DFT results

We ran r²SCAN on Ti$_2$CaCN$_2$ in P-3m1 and found that its bulk modulus B is 213 GPa.
We ran spin-polarised G₀W₀@HSE06 (with r2SCAN+U's spin-orbit coupling added) on MgMo2O5 in Cmcm and found that its splitting between majority- and minority-spin CBMs (HSE06-based G0W0, SOC included) is 0.00 eV, its E$_g$ (HSE06+G0W0+SOC) is 2.42 eV and its separation between the CBM and the lowest empty d state in spin-orbit-corrected one-shot GW starting from HSE06 is 0.00 eV.
We ran r2SCAN+rVV10 on TlCs$_4$Cl$_6$ in P4/mnc and found that its largest atom-resolved magnetic moment is 0.22 Bohr magnetons, its net magnetization is 0.00 T and its energy advantage of parallel spin alignment over the best alternative arrangement is -6 meV per magnetic atom.
When Rh$_4$FeCu$_3$O$_9$ in P-6m2 is calculated with r2SCAN+U (remark: the magnetic order is undecided), the largest atom-resolved magnetic moment is 3.63 Bohr magnetons and the net magnetization is 0.00 T.
When AlIn$_2$AsP$_2$ in Cmc2$_1$ is calculated with r2SCAN+rVV10, the net magnetization is 0.00 μ_B/atom.
When Ta$_2$O$_3$ in R-3 is calculated with HSE, the calculated bandgap energy is 0.97 eV.
When an Al$_2$Ga$_2$AuCu(101) slab in P4mm is calculated with r²SCAN, the surface energy σ is 1.14 J/m^2.
When ordered Ta$_{0.25}$Nb$_{0.75}$C in R-3m is calculated with r²SCAN, the modulus of rigidity (G) is 219 GPa and the elastic modulus (E) is 535 GPa.
When MnPdSb6 in C2/m is calculated with r2SCAN+rVV10, the density is 7.03 g/cm^3, the energy above the convex hull of competing phases is 33 meV per atom, the cohesive energy is 3.24 eV atom⁻¹ and the N(E$_F$) is 0.43 per eV per atom.
When TcClF$_3$ in P2$_1$ is calculated with r2SCAN+rVV10, the density is 3.78 g/cm^3, the energy above the convex hull of competing phases is 26 meV per atom and the cohesive energy is 4.15 eV atom⁻¹.
When Ni$_5$B$_3$ in C2 is calculated with r²SCAN, the density is 8.02 g/cm^3, the energy above the convex hull of competing phases is 4 meV per atom, the cohesive energy is 5.51 eV atom⁻¹ and the N(E$_F$) is 0.50 per eV per atom.
When YInN2 in R-3m is calculated with r2SCAN+rVV10, the net magnetization is 0.00 μ_B/atom.